DFT results

the first transition state for Sc-O bond cleavage by HF with H3O⁺ in the Sc2O3 cluster model Sc(OH)F(H2O)-OSc(OH)2(H2O) in water (3 further explicit waters, etchant at 1 mol/L, its parts already together, a path on which the metal first binds the new group; at this point: Sc-F forms) was studied in B3LYP-D4/C-PCM, where its Sc(central)–O(leaving) bond length equals 2.058 Å, its imaginary frequency magnitude equals 114 cm-1, its length of the forming Sc–F bond equals 2.958 Å and its angle of the bond being formed to the leaving-group bond equals 86 °.